Formula  Case  Method  Remark  Result
a-InGaZnO$_4$ cooled at a rate of 270 × 10¹² K/s  O atom (bonded to 2 In, 1 Ga and 1 Zn; 3.05 Å from the defect) at interstitial H (charge -1; as H on metal; nearest metals Zn at 1.6 Å, In at 1.9 Å, Zn at 2.9 Å, In at 3.1 Å and Ga at 3.2 Å)  r2SCAN meta-GGA  not checked against measurements; a learned potential made the glass; usually not the lowest form at this charge; without the cell's charged background, about 0.2 eV higher per unit of positive charge; with the core hole its sign may differ  initial-state oxygen 1s core-electron binding energy minus its mean value in the film without defects 0.15 eV; O 1s binding energy shift in the initial-state approximation, relative to the same atom without the defect -0.19 eV
methylated amorphous SiO$_2$ with 2.8 Si-CH$_3$/nm² and 1.4 OH/nm² (model of SiOCH)  HfCl4 adsorbed on a full inhibitor layer of (dimethylamino)trimethylsilane (bound by SiMe3(NMe2) + H* → SiC3H9* + C2H7N; 0.7 per nm²), in-plane cell area 1.45 nm²  r2SCAN+rVV10  one patch of a glass that a learned potential made; the slab may have a lower form  shortest Hf–H distance between the molecule and the surface (Hf in the molecule, H in the surface) 3.14 angstrom; vertical distance of the precursor's Hf above the undisturbed layer's highest heavy atom -0.6 angstrom; Bader net charge of the adsorbate 0.01 e
clean (-111) face of HfO$_2$ in the monoclinic phase  surface O atom (bonded to 2 Hf; level with the surface's top heavy atom; one of 3 alike)  r2SCAN on r2SCAN+rVV10 geometries  -  ground-state partial charge on O from Bader analysis -1.20 e; Bader charge on O in the core-hole state, including the charge of the hole -0.72 e